- Na2PtH6 (Fm-3m): r²SCAN+rVV10 mean atomic volume 10.4 A^3/atom
- BeGa2I4 (P21): DFT (r2SCAN) mean atomic volume 35.9 A^3/atom